With r2SCAN+D3(BJ), we obtain for tetragonal indium aluminum phosphide (InAlP2) in P-4m2 (P = 1 GPa) an atomic volume of 22.4 Å³ per atom.

With evGW0@r2SCAN, we obtain for orthorhombic sodium cadmium chloride (Na2CdCl4) in Cmmm a calculated direct band gap of 6.974 eV.

Calculations on tetragonal intermetallic Ta2Ag in P4/nmm (lattice fixed to that of Ta2Pd) with HISS+SOC yield an electronic density of states near the Fermi level (within about 0.2 eV) of 0.440 states/eV per atom.

With HSE, we obtain for monoclinic barium strontium copper oxide (Ba2SrCu3O6) in C2/m an electronic density of states near the Fermi level (within about 0.4 eV) of 0.149 states/eV per atom.